[r²SCAN] SbGaBr6 (space group #148): crystallographic density D_x = 4.729 g/cm^3, mean nearest-neighbour distance = 2.593 angstrom, cell parameter a = 6.683 angstrom, cell parameter along the c axis = 18.27 angstrom, first-shell ⟨d⟩ at the Br site = 2.559 angstrom
[GGA-PBEsol] Cu3Au-type Ni3Pt, spins alternating (111) planes: crystallographic density D_x = 13.34 g/cm^3, mean nearest-neighbour distance = 2.537 angstrom
[r²SCAN] Mg2SSe (space group #123): crystallographic density D_x = 3.494 g/cm^3, mean nearest-neighbour distance = 2.665 angstrom
[r²SCAN] Rh2MnMg (space group #225) (remark: not the ground state): crystallographic density D_x = 8.282 g/cm^3, mean nearest-neighbour distance = 2.648 angstrom, cell parameter a = 6.114 angstrom, mean bond length between the Mn site and its 8 nearest neighbours = 2.648 angstrom